Calculated properties

| formula | space group | theory | V/N [A^3/atom] |
|---|---|---|---|
| AlB3P4 | P-43m, no. 215 | LDA | 13 |
| Hf2SnS6 | C2/m, no. 12 | SevenNet-0+D3(BJ) (machine-learned potential) | 22 |